DFT results

Crystal; System; Theory; Remark; Energy relative to AbbA BaaB stacking [meV per unit cell]
antiparallel bilayer of GaSe-type AlS on GaS midway between AbbA BaaB and AbbA CbbC stacking; stacking listed bottom to top, anions in uppercase, layers strained to a common in-plane lattice constant; HSE06-D3(BJ) on r2SCAN+rVV10 geometries; "not checked against measurements; sensitive to the layer spacing, which this method didn't relax"; 16.55